Calculated properties

We ran r²SCAN on HSE06 geometries on F(O)-Hf(Al) in alpha-alumina (charge +1, spin 1/2, about C1 symmetry, nucleus: O with 4 Al at 1.88 to 2.04 Å, 3.03 Å from the atom with the most spin) and found that its nuclear quadrupole coupling constant of ¹⁷O is 2.33 MHz and its net spin within the atom's Voronoi cell is 0.027 electrons. We ran HSE06 on C(O)-Lu(Hf) in monoclinic hafnium oxide in P2_1/c (charge 0, spin 1/2, on the O site with 3 Hf at a mean 2.08 Å, about C1 symmetry, nucleus: O with 3 Hf at 2.04 to 2.13 Å, 2.72 Å from the atom with the most spin) (remark: the sign means little, as η is near 1) and found that its nuclear quadrupole coupling constant of ¹⁷O is -0.78 MHz and its asymmetry parameter of the electric-field-gradient (EFG) tensor is 0.95.